{"formula": "LiTaO3 (lithium metatantalate)", "sg": "P2_1/c, #14", "xc": "PET-MAD-S 1.6 (machine-learned potential)", "softest optical mode frequency at q = 0 (negative if unstable) [cm⁻¹]": 58.00}